r2SCAN run on KRb2Ag3O6 [C2/m], C2/m order with 67% unlike pairs finished: energy relative to the P2/m order = 0.129 meV/atom
HSE06 run on ordered Mg₀.₅Hg₀.₅SnSe₂ [Imma], ordered, space group Imma, 62% unlike pairs (remark: doubtful: it includes the strain energy of another functional's geometry) finished: energy relative to the P2/m order = 13.93 meV/atom
PET-OMAD-S (machine-learned potential) run on ordered CdHf₀.₅Zr₀.₅N₂ [Imma], ordered, space group Imma, 46% unlike pairs finished: energy relative to the P2/m order = 3.538 meV/atom
MACE-MPA-0 (machine-learned potential) run on La4Ge2SSe [Cmmm] finished: energy relative to the P2/m order = -37.41 meV/atom
r2SCANh run on Ca₂LaInS₄ [Cmmm] (remark: doubtful: it includes the strain energy of another functional's geometry) finished: energy relative to the P2/m order = -10.79 meV/atom
OFR2 run on ZrSnPt₂Se₈ [P1] (remark: doubtful: it includes the strain energy of another functional's geometry) finished: energy relative to the P2/m order = -18.83 meV/atom
optB88-vdW run on HfZrTiN₃ [P2₁/m] (remark: doubtful: it includes the strain energy of another functional's geometry) finished: energy relative to the P2/m order = -6.695 meV/atom
LAK run on ordered PbS₀.₂₅Se₀.₅Te₀.₂₅ [Imma], ordered, space group Imma, 46% unlike pairs (remark: doubtful: it includes the strain energy of another functional's geometry) finished: energy relative to the P2/m order = -0.047 meV/atom
PBEsol run on Li2YScTe4 [P-1] finished: energy relative to the P2/m order = 46.19 meV/atom
HSE06 run on Mg₂ZrTaN₄ [Cmmm] (remark: doubtful: it includes the strain energy of another functional's geometry) finished: energy relative to the P2/m order = -29.92 meV/atom
MS-PBEl run on SrMgNiPdSi₂ [P2₁/m] (remark: doubtful: it includes the strain energy of another functional's geometry) finished: energy relative to the P2/m order = 0.961 meV/atom
r2SCAN+rVV10 run on Mg₃Y₂Lu₂Co₂ [C2/m], ordered, space group C2/m, 75% unlike pairs (remark: doubtful: it includes the strain energy of another functional's geometry) finished: energy relative to the P2/m order = -7.531 meV/atom
WC run on Sr₄PSbICl [P1] (remark: doubtful: it includes the strain energy of another functional's geometry) finished: energy relative to the P2/m order = 6.041 meV/atom
PBEsol run on Rb₄AuI₂Cl [Cmmm] finished: energy relative to the P2/m order = 15.27 meV/atom
vdW-DF-cx run on La₄GeAsSe₂ [Imma], ordered, space group Imma, 46% unlike pairs (remark: doubtful: it includes the strain energy of another functional's geometry) finished: energy relative to the P2/m order = 0.074 meV/atom
WC run on Ca₂AgSbS₄ [Cmmm] (remark: doubtful: it includes the strain energy of another functional's geometry) finished: energy relative to the P2/m order = -79.80 meV/atom
TM run on LiYI₄ [P2₁/m] (remark: doubtful: it includes the strain energy of another functional's geometry) finished: energy relative to the P2/m order = 75.93 meV/atom
GAM run on Y₄GeBiSe₂ [Imma], ordered, space group Imma, 62% unlike pairs (remark: doubtful: it includes the strain energy of another functional's geometry) finished: energy relative to the P2/m order = 17.03 meV/atom
WC run on BaSrCdLaTe₄ [Imma], ordered, space group Imma, 100% unlike pairs (remark: doubtful: it includes the strain energy of another functional's geometry) finished: energy relative to the P2/m order = 10.32 meV/atom
LDA run on MgCdScN [Pm], ordered, space group Pm, 33% unlike pairs (remark: doubtful: it includes the strain energy of another functional's geometry) finished: energy relative to the P2/m order = -3.442 meV/atom
HSE06+D3 run on ZrPtS₄ [C2/m] finished: energy relative to the P2/m order = -23.27 meV/atom
SOGGA run on TiV₂CrN₄ [Imma], ordered, space group Imma, 62% unlike pairs (remark: doubtful: it includes the strain energy of another functional's geometry) finished: energy relative to the P2/m order = -17.73 meV/atom
HSE06 run on Ba₂SrCdTe₄ [Cmmm] finished: energy relative to the P2/m order = 40.93 meV/atom
HSE06 run on ScZr₂NbC₄ [Imma] (remark: doubtful: it includes the strain energy of another functional's geometry) finished: energy relative to the P2/m order = 21.04 meV/atom